Computed values

Crystal & Space group & Case & Theory & Result \\
\hline
ScGa$_3$Al$_3$N$_7$ & R3m & Si substitutional on Ga (site 1 of 3), doped with 16.7% silicon & r²SCAN & lattice parameter along the a axis 2.936 Å; c-axis lattice parameter 50.98 Å; mean distance between the dopant and its 6 nearest neighbours 1.983 Å; change in cell volume per atom -1.317 % \\
(10-10) CdSn$_3$Se$_4$ surface & R-3m & 6.0 Å thick layer & HISS & CBM depth below vacuum 4.68 eV \\